{"formula": "Si(100)-(2×1) with 0.5 ML OH and 0.5 ML H (one of each on every dimer, OH all on one side of the row)", "case": "gain peak (mostly the umbrella of CH3 bonded to Si) in the infrared difference spectrum (after less before, reacting groups only, field normal to the surface, 20 cm-1 line width) of the step O-H* + SiMe3(NMe2) → O-SiMe3* + HNMe2, 1.2 nm² cell", "xc": "r²SCAN+rVV10", "remark": "not checked against measurements; this method's intensities are noisy on Si and Ge, and weak ones by twofold or more; the product may have lower forms", "increase in IIR per cell, reported as one line of the same peak amplitude [km/mol]": 15}